Computed values

Task: estimate the r²SCAN result for Ba2Sr3LaCa6 in I4mm (remark: doubtful: the cell and its end members may not have kept one structure).
Answer: enthalpy of mixing ΔH_mix from the P4/mmm end members BaSr2Ca3 and BaLa2Ca3 12.28 meV atom⁻¹